DFT results

Pr3CdN in I4/mcm, no spin; r2SCAN; crystal density: 7.00 g/cm3; D(EF): 0.302 per eV per atom
Rb₂S₃ in Cmc2₁, (111) face; r²SCAN+rVV10; surface energy σ: 0.3 J/m²
Ta₂WOs in Fm3̄m; r2SCAN; modulus of rigidity: 145 GPa; Young's modulus E: 373 GPa
CaV₁₃O₁₈ in P1; r²SCAN+U; net magnetization: 0.0 Bohr magnetons per atom
NaCu₃S₃ in P3̄1m; r2SCAN; incompressibility: 47 GPa
SbAs3Te6 in P21/m, (001) surface; r²SCAN+D4; surface energy σ: 0.2 J/m²
Cs2Cr3Te6 in C2/m; r2SCAN; V/N: 34 A^3/atom
Rh2Se3 in Pbcn; r2SCAN; V/N: 18 A^3/atom
Hg₃In₄S in Cmmm, (010) face; r²SCAN+rVV10; surface energy σ: 0.5 J/m²
HfTi₂O₆ in P4₂/mnm; r2SCAN; net magnetization: 0.0 Bohr magnetons per atom
BiInS₂ in P2₁/m; r2SCAN; incompressibility: 47 GPa
BiMnS₂Cl in Pnma; Boltzmann equation in r²SCAN (remark: without scattering by spins); lattice thermal conductivity anisotropy κ_max/κ_min at 300 K (r2SCAN): 2.21; minimum over directions of the r2SCAN lattice thermal conductivity (LTC) at 300 K: 0.92 W/(m K); isotropic average of the lattice thermal conductivity tensor at 300 K (Boltzmann transport, r2SCAN meta-GGA): 1.39 W/(m K)
KBaPSe₄ in Pnma, (201) face; r²SCAN+rVV10; surface energy σ: 0.3 J/m²
GeTeS in P2₁/c; HSE06; calculated VBM–CBM gap: 1.6 eV
AgMg₂InS₄ in Cm; strained cells' stresses (r²SCAN); longitudinal elastic constant supplied to AMSET: 78 GPa
MgZr₄C₃ in R3̄m; r2SCAN; spectral width of the hyperbolic region: 0.00 eV; chroma C*: 2; color coordinate L*: 75.3; color coordinate a*: -1; b* component in CIE L*a*b* color space: -2; lowest principal plasma energy: 2.15 eV
ordered GaSe₀.₇₅S₀.₂₅ in P2₁/m, temperature: 600, bands: hse06, carriers: holes, doping: 19; AMSET without the carriers' screening of phonons (r²SCAN's bands fitted to HSE06's, with spin-orbit coupling); Fröhlich scattering rate for holes in the pristine material at 600 K: 108.3 per ps; AMSET-predicted Seebeck coefficient α at nh = 10¹⁹ cm⁻³ and T = 600 K: 349 μV K⁻¹
LiSiB in F4̄3m; r²SCAN+rVV10; net magnetization: 0.0 Bohr magnetons per atom
ZnO2 in Pa-3; G0W0 from r²SCAN (with r²SCAN's spin-orbit coupling added); smallest direct bandgap in single-shot GW (G₀W₀) with spin–orbit effects: 5.28 eV; calculated direct QP gap minus fundamental QP gap (G_0W_0, SOC included): 0.17 eV
Fe₃Pt₄Ga in Pmmm; r2SCAN; net magnetization: 1.4 Bohr magnetons per atom
Bi₂Mg₄O₉ in P3̄c1; HSE06; calculated minimum vertical gap between the valence and conduction bands: 3.03 eV; calculated electronic band gap Eg with SOC included: 3.05 eV; crystal density: 6.40 g/cm3; signed distance to the hull of all other phases (positive above): 20 meV/atom
KTaS₅ in P2₁/c, (101̄) face; r2SCAN; surface energy σ: 0.2 J/m²
BaZnAsF in P4/nmm; G0W0 from r²SCAN (with r²SCAN's spin-orbit coupling added); smallest direct bandgap in single-shot GW (G₀W₀) with spin–orbit effects: 1.20 eV; calculated direct QP gap minus fundamental QP gap (G_0W_0, SOC included): 0.00 eV
RuSi₂ in Cmce; r2SCAN; calculated minimum vertical gap between the valence and conduction bands: 0.79 eV